Calculated properties

formula; space group; case; functional; mean atomic volume [Å³/atom]
hexagonal CuGa2InO4; P-6m2; -0.8% biaxial strain in the (10-10) plane; PBEsol; 11.7